BeO (P42/mnm), Zn substituting for Be, 1 in 16 | LDA | calculated width of the largest electronic gap close to EF 5.955 eV | calculated energy gap between occupied and unoccupied states 5.955 eV [experiment: undoped BeO (P63mc): band gap = 10.59 eV (ground-state structure, not zinc-blende)]
Ta3VO10 (Pm), N substituting for O (site 6 of 10), 5% N | WC (remark: doubtful) | calculated width of the largest electronic gap close to EF 0.233 eV